First-principles data

## Al₃N₁₃O₃Si₉ (No. 176)
r2SCAN results
density: 3.14 g/cm³
energy relative to competing phases: 28 meV/atom
crystal binding energy relative to isolated atoms: 6.05 eV atom⁻¹

## (111̄) AsCs₃Te₃ surface (No. 15)
r2SCAN+rVV10 results
surface energy γ: 0.27 J/m²

## AgZn2GaTe4 (I-42m)
r2SCAN+rVV10 results
density: 5.83 g/cm³
energy relative to competing phases: 4 meV/atom
crystal binding energy relative to isolated atoms: 2.84 eV atom⁻¹

## CdI2-type Se₂Sn
MPB, on r2SCAN+rVV10 with the gap of HSE06 results
min. pitch of two adjacent waveguides operating at 1550 nm: 1147 nm